First-principles data

| Compound | System | Functional | Remark | Isotropic component of the tin-119 hyperfine tensor [MHz] | Anisotropic ¹¹⁹Sn hyperfine coupling constant b (A∥ = a + 2b) [MHz] |
|---|---|---|---|---|---|
| tetragonal rutile SnO2 | Ni_Sn center, charge +1, spin 1/2, about C2v symmetry, nucleus: Sn with 6 O at 2.06 to 2.09 Å, 4.89 Å from the atom with the most spin, mean of 4 alike | r2SCAN on HSE06 geometries | the isotropic part lacks core polarization | 17.5 | -0.31 |